Simulation summary

Within DFT-r2SCAN, ScHf2In3 [P4/mmm] is found to have a largest spin moment within a sphere of 0.45 μB.

Within DFT-r2SCAN, IrPt2 [P-3m1] is found to have an electrons per atom (filled shells, Ir 5d) of 7.8, a band centre from the Fermi level (filled shells, Ir 5d) of -3.56 eV, an electrons per atom (filled shells, Pt 5d) of 8.9 and a band centre from the Fermi level (filled shells, Pt 5d) of -3.77 eV.

Within DFT-r2SCAN, ZrNiC [P-62m] is found to have a states at the Fermi level per eV per atom of its element (Zr 4d) of 0.17, a states at the Fermi level per eV per atom of its element (Ni 3d) of 0.29 and a states at the Fermi level per eV per atom of its element (C 2p) of 0.10.

Ta2MnFe5B2 [P4/mbm] was studied in DFT-r2SCAN, where its net moment equals 0.00 μB per atom.